* monoclinic HfZrO4 (space group Pc), La_Zr defect, polar orthorhombic, layer-by-layer Hf/Zr ordering on (001), defect charge -1: r²SCAN (remark: such values missed their lab check, which had only other elements) initial-state Zr 3d core-level shift ΔE_B with respect to the perfect crystal for the atom at 3.6 Å from the defect centre -0.19 eV, initial-state Zr 3d core-level shift ΔE_B with respect to the perfect crystal for the atom at 3.8 Å from the defect centre -0.28 eV
* monoclinic ZrO2 (space group P21/c), Al on Zr's site next to F on O's site, charge 0, on the O site with 3 Zr at 2.05 to 2.16 Å: r²SCAN (remark: such values missed their lab check, which had only other elements) initial-state Zr 3d core-level shift ΔE_B with respect to the perfect crystal for the atom at 3.0 Å from the defect centre -0.03 eV, initial-state Zr 3d core-level shift ΔE_B with respect to the perfect crystal for the atom at 3.2 Å from the defect centre 0.26 eV